Calculated properties

- Pb₂Sn₂S₃Te (Cm): HSE06 cell volume per atom 27.9 Å³ per atom